Pmn21 Ag3PS4(010) on Fd-3m Si(111) | r²SCAN+rVV10 with HSE06 band edges | ΔEv (Ag3PS4 relative to Si) -0.377 eV | ΔEc (Ag3PS4 relative to Si) 0.803 eV